Calculated properties

LAK on r²SCAN geometries run on a-In-Ga-O (cation ratio In:Ga = 3:1), O atom (bonded to 4 In at 2.10 to 2.21 Å), pristine, quenched model 8 (remark: such values missed their lab check; a learned potential made the glass) finished: quadrupole coupling C_Q of ¹⁷O = 2.54 MHz
r²SCAN with semicore states run on melt-quenched amorphous InGaZnO4 (quench rate 3 K/ps), O atom (bonded to 2 In and 1 Ga at 1.81 to 2.10 Å), pristine, quenched model 6 (remark: such values missed their lab check; a learned potential made the glass) finished: quadrupole coupling C_Q of ¹⁷O = 5.94 MHz
HSE06 on r²SCAN geometries run on a-In-Zn-O (cation ratio In:Zn = 1:2), O atom (bonded to 2 In and 2 Zn; 2.45 Å from the defect) at an O vacancy with one H 2.9 Å away (charge -1; as H on metal; the missing O was bonded to 1 In and 3 Zn; the metals nearest to the vacant site are Zn at 1.5 Å, Zn at 1.6 Å, Zn at 1.9 Å, In at 2.7 Å and In at 2.9 Å) (remark: such values missed their lab check; a learned potential made the glass; metals trap two of the electrons, and in HSE06 such forms are almost never as stable as charge +1) finished: quadrupole coupling C_Q of ¹⁷O = 2.88 MHz
LAK on r²SCAN geometries run on amorphous oxide with a metal composition of In:Ga:Zn = 2:1:1, O atom (bonded to 2 In and 1 Zn; 2.60 Å from the defect) at an O vacancy holding one H (charge -1; as H on metal; the missing O was bonded to 2 In and 1 Ga; nearest metals In at 2.0 Å, In at 2.1 Å, Ga at 2.1 Å, Zn at 2.7 Å and Zn at 3.2 Å) (remark: such values missed their lab check; a learned potential made the glass; it may ionize in a larger cell; metals trap two of the electrons, and in HSE06 such forms are almost never as stable as charge +1) finished: quadrupole coupling C_Q of ¹⁷O = 4.67 MHz
HSE06 on r²SCAN geometries run on amorphous oxide with a metal composition of In:Ga:Zn = 3:2:1, O atom (bonded to 3 In and 1 Zn; 2.79 Å from the defect) at an O vacancy with one H 2.4 Å away (charge -1; as H on metal; the missing O was bonded to 1 In, 1 Ga and 2 Zn; the metals nearest to the vacant site are In at 1.7 Å, In at 1.9 Å, Ga at 2.5 Å, In at 2.5 Å and In at 3.4 Å) (remark: such values missed their lab check; a learned potential made the glass; it may ionize in a larger cell; metals trap two of the electrons, and in HSE06 such forms are almost never as stable as charge +1) finished: quadrupole coupling C_Q of ¹⁷O = -2.20 MHz
LAK on r²SCAN geometries run on a-In-Ga-O (cation ratio In:Ga = 2:1), O atom (neighbours Ga at 1.88 Å (which has 5 O), In at 2.06 Å (5 O), In at 2.29 Å (6 O), In at 2.39 Å (6 O); 2.56 Å from the defect) at interstitial H (charge -1; as H on metal; nearest metals In at 1.7 Å, Ga at 2.6 Å, In at 2.8 Å, In at 3.0 Å and In at 3.4 Å) (remark: such values missed their lab check; a learned potential made the glass; usually not the lowest form at this charge; includes a lasting rearrangement of the glass; the sign means little, as η is near 1) finished: quadrupole coupling C_Q of ¹⁷O = -2.64 MHz, field-gradient asymmetry η = 0.96
HSE06 on r²SCAN geometries run on amorphous In-Ga oxide (In:Ga = 1:5), O atom (bonded to 1 In and 2 Ga; 3.50 Å from the defect) at interstitial H (charge -1; as H on metal; nearest metals Ga at 1.5 Å, Ga at 3.0 Å, Ga at 3.0 Å, Ga at 3.2 Å and Ga at 3.3 Å) (remark: such values missed their lab check; a learned potential made the glass; usually not the lowest form at this charge) finished: quadrupole coupling C_Q of ¹⁷O = 6.20 MHz
HSE06 on r²SCAN geometries run on amorphous In-Zn oxide (In:Zn = 1:1), O atom (bonded to 1 In and 3 Zn; 2.55 Å from the defect) at interstitial H (charge -1; as H on metal; nearest metals In at 1.9 Å, Zn at 2.0 Å, In at 2.2 Å, In at 3.0 Å and In at 3.4 Å) (remark: such values missed their lab check; a learned potential made the glass; usually not the lowest form at this charge; includes a lasting rearrangement of the glass) finished: quadrupole coupling C_Q of ¹⁷O = 1.29 MHz
r²SCAN with semicore states run on amorphous In-Ga-Zn oxide (In:Ga:Zn = 2:3:1), O atom (bonded to 1 In and 2 Ga at 1.88 to 2.08 Å), defect-free, quenched sample 8 (remark: such values missed their lab check; a learned potential made the glass) finished: quadrupole coupling C_Q of ¹⁷O = 3.44 MHz
HSE06 on r²SCAN geometries run on amorphous oxide with a metal composition of In:Ga:Zn = 1:4:1, O atom (bonded to 3 Ga; 2.52 Å from the defect) at an O vacancy holding one H (charge -1; as H on metal; the missing O was bonded to 1 In, 1 Ga and 1 Zn; nearest metals Zn at 2.2 Å, Ga at 2.2 Å, In at 2.5 Å, Ga at 2.8 Å and Zn at 3.1 Å) (remark: such values missed their lab check; a learned potential made the glass; it may ionize in a larger cell; metals trap two of the electrons, and in HSE06 such forms are almost never as stable as charge +1) finished: quadrupole coupling C_Q of ¹⁷O = 4.77 MHz
HSE06 on r²SCAN geometries run on amorphous oxide with a metal composition of In:Ga:Zn = 5:1:3, O atom (of a hydroxyl; neighbours In at 2.11 Å (which has 6 O), Zn at 2.13 Å (5 O); H at 1.008 Å; 1.01 Å from the defect) at interstitial H (charge +1; as a hydroxyl; nearest metals In at 2.5 Å, In at 2.6 Å, Zn at 2.6 Å, In at 2.7 Å and Zn at 2.7 Å) (remark: such values missed their lab check; a learned potential made the glass) finished: quadrupole coupling C_Q of ¹⁷O = -4.39 MHz, field-gradient asymmetry η = 0.69
LAK on r²SCAN geometries run on a-In-Zn-O (cation ratio In:Zn = 2:1), O atom (bonded to 3 In at 2.04 to 2.12 Å) (the higher in coupling of 2 such), pristine, quenched model 3 (remark: such values missed their lab check; a learned potential made the glass) finished: quadrupole coupling C_Q of ¹⁷O = 3.60 MHz
HSE06 on r²SCAN geometries run on amorphous Ga-Zn oxide (Ga:Zn = 1:1), O atom (bonded to 3 Ga and 1 Zn; 3.32 Å from the defect) at an O vacancy (charge +2; the missing O was bonded to 2 Ga and 1 Zn; nearest metals Zn at 1.8 Å, Ga at 2.0 Å, Ga at 2.4 Å, Ga at 3.0 Å and Zn at 3.2 Å) (remark: such values missed their lab check; a learned potential made the glass) finished: quadrupole coupling C_Q of ¹⁷O = 3.03 MHz
r²SCAN with semicore states run on a-Ga-Zn-O (cation ratio Ga:Zn = 2:1), O atom (bonded to 1 Ga and 2 Zn at 1.84 to 1.99 Å), pristine, quenched model 5 (remark: such values missed their lab check; a learned potential made the glass) finished: quadrupole coupling C_Q of ¹⁷O = 5.40 MHz
r²SCAN with semicore states run on a-Ga-Zn-O (cation ratio Ga:Zn = 1:2), O atom (bonded to 3 Ga at 1.84 to 1.96 Å), pristine, quenched model 4 (remark: such values missed their lab check; a learned potential made the glass) finished: quadrupole coupling C_Q of ¹⁷O = 3.97 MHz
r²SCAN with semicore states run on amorphous oxide with a metal composition of In:Ga:Zn = 10:1:1, O atom (bonded to 3 In at 2.07 to 2.11 Å), pristine, quenched model 6 (remark: such values missed their lab check; a learned potential made the glass) finished: quadrupole coupling C_Q of ¹⁷O = 3.20 MHz